Relaxed structures from a DFT study of the gas-phase oxidative addition Pt(CH2CHCH2)2 + SiHCl3 → PtH(CH2CHCH2)2(SiCl3)

They can include metastable forms and fragments. Learned potentials proposed many of the starting structures.

A free molecule (6 C, 3 Cl, 11 H, 1 Pt and 1 Si atoms, singlet), relaxed in ωB97X-D3(BJ):
22
pbc="F F F"
Pt 0.069 -0.163 0.283
C 2.427 0.071 0.084
H 2.71 -0.572 0.92
H 2.902 1.054 0.038
C 1.835 -0.457 -1.06
H 1.789 0.167 -1.959
C 0.988 -1.624 -1.006
H 0.474 -1.909 -1.928
H 1.292 -2.469 -0.382
C -0.358 1.644 1.421
H -0.881 1.542 2.375
H 0.575 2.213 1.452
C -1.146 1.664 0.228
H -2.22 1.464 0.305
C -0.534 1.602 -1.037
H -1.161 1.451 -1.92
H 0.423 2.107 -1.196
Cl -3.011 -0.835 2.054
Si -1.851 -1.366 0.436
Cl -3.08 -1.078 -1.199
Cl -1.616 -3.399 0.576
H 0.374 -1.109 1.516
